- NaCuTiSe3 (Cmcm): HSE06 magnetic moment 0.00 μB per atom
- Nb4O5I8 (C2): HSE06+D3 magnetic moment 0.00 μB per atom